Computed values

LAK run on cubic CoIn in Pm3̄m finished: formation energy = 0.27 eV per atom
PBEsol run on monoclinic Cd₂STe₂Zn in Cm finished: formation energy = -0.47 eV per atom
PBEsol run on tetragonal Al₅CoTa in P4/mmm finished: formation energy = -0.30 eV per atom
vdW-DF2 run on trigonal C₃SiTiV in P3m1 finished: formation energy = -0.17 eV per atom